Computed values

A pair made of the B vacancy and Si replacing B in h-boron nitride (space group P6_3/mmc) (at the measured lattice, charge -1, spin 1/2, about C1 symmetry) was studied in HSE06 hybrid DFT, where its integrated spin density summed over all B sites equals 0.01 electrons, its integrated spin density summed over all N sites equals 0.98 electrons and its integrated spin density summed over all Si sites equals 0.00 electrons.